| Formula | Symmetry | Case | Method | E_vac − EF [eV] | observed |
|---|---|---|---|---|---|
| WCoP | #62 | (210) slab, NSP calculation | r²SCAN | 4.62 | - |
| B2 ruthenium monosilicide | - | (100) slab | PBE | 4.59 | - |
| Ni2Ga3 | P-3m1 | (01-11) surface, no spin | r²SCAN | 4.49 | - |
| LaAg₂ | #74 | (121) slab | r2SCAN+rVV10 | 3.33 | - |
| LiNi2P2 | I4/mmm | (001) surface, no spin | PBE | 3.74 | - |
| Pt₂Cu | #139 | (103) slab | PBE | 5.43 | - |
| nickel dioxide (NiO₂) | #58 | (101) slab, NSP calculation | r²SCAN | 7.07 | - |
| Pb₂BiTe₄ | #166 | (0001) slab | r²SCAN | 5.63 | - |
| fluorite-type nickel disilicide | - | (311) slab, NSP calculation | PBE | 4.87 | NiSi2 (Fm-3m): work function 5.03 eV |
| Lu₄YON₄ | #87 | (130) slab | PBE | 1.80 | - |
| Ca₄Cu₃Si₃ | #11 | (100) slab | r²SCAN | 2.50 | - |
| hcp rhenium | #194 | (101̄1) slab | PBE | 4.96 | work function 5.25 eV ((10-11) face, clean, annealed below 800 K, first of two surface structures; flat facet may raise measured value, probe-hole field emission) |
| Nb₅B₈O₂ | #164 | (0001) slab | r²SCAN | 6.31 | - |
| Ca₂PdPt | #225 | (110) slab | PBE | 3.18 | - |
| KNi₂As₂ | #139 | (001) slab, NSP calculation | r²SCAN | 1.05 | - |
| Li₂PtGa | #216 | (110) slab | r2SCAN+rVV10 | 3.86 | - |